First-principles data

r²SCAN on r²SCAN+rVV10 geometries gives a surface Hf atom (bonded to 4 F and 4 O, and to N of the adsorbate; 2.5 Å below the adsorbate-free surface's top heavy atom) beside intact adsorbed benzotriazole on surface-fluorinated (-111)-oriented monoclinic HfO2 (fluorine areal density 18.3 nm⁻²) (coverage 0.76 per nm²) (remark: the surface is metastable, as it has a lower form; a bond of the surface opens) a Hf Bader charge (ground state) of 2.73 e and a Hf Bader charge (core-hole state, incl. hole charge) of 2.87 e.